Calculated properties

HSE gives Ag2CdSiTeSe3 (space group Cm) an enthalpy of formation of -0.4 eV/atom.
r²SCAN gives ScMnGe (space group P-62m) a calculated electronic band gap of 0.0 eV.
r2SCAN+rVV10, with faces that a learned potential relaxed and DFT didn't predicts that Na5Zr2F13 (space group C2/m) has a formation energy of a 5 nm nanoparticle from MLIP-relaxed slabs (no DFT relaxation) of -3.565 eV/atom.
r²SCAN predicts that cobalt in an interstitial position (Co_{i}) in Cr5N6 (space group P63/mcm) has a change in cell volume induced by one extra cobalt atom of 7.8 Å3 and a change in total cell magnetisation on addition of one cobalt atom of 3 μB.
r2SCAN+rVV10 gives In31TiTe16S32 (space group P1) a calculated electronic band gap of 0.6 eV.
the study of adsorption in HSE06 (starting from r2SCAN's structures) predicts that the (001) ScHfSb surface (space group P4/nmm) has an energy of hydrogen adsorption with the Heyd–Scuseria–Ernzerhof (HSE06) functional of -0.092 eV.
r²SCAN predicts that VMo2O6 (space group P42/mnm) has an enthalpy of formation of -2.3 eV/atom.
Experimentally, CaWO4 (I41/a) has a formation enthalpy of -381.5 kcal/mol (298 K, hydrogen reduction equilibrium). r²SCAN gives scheelite calcium tungsten oxide an enthalpy of formation of -2.9 eV/atom.
r²SCAN gives Y3PtAg2 (space group P-3m1) an enthalpy of formation of -0.7 eV/atom.
r²SCAN gives Zr16O (space group P3m1) (no spin) a density of 6.31 g/cm^3, a cohesive energy per atom of 5.81 eV/atom and a density of states at the Fermi energy of 0.819 per eV per atom.
r2SCANh gives BaMg24Zn7S32 (space group P-43m) a calculated electronic band gap of 4.0 eV.
QSGW predicts that Al4As3N (space group P-43m) has an E_g^dir (QSGW) of 1.36 eV.